DFT results

compound & space group & system & functional & remark & surface energy [J/m2] \\
\hline
Pb$_5$S$_3$SeTe & Imm2, orthorhombic & (100) surface plane, 6.4 Å film & HISS+SOC & doubtful: it includes the strain energy of another functional's geometry & 0.55 \\
PtPd5 & C2/m & (010) surface, 12.4 Å film & r2SCAN & - & 1.79 \\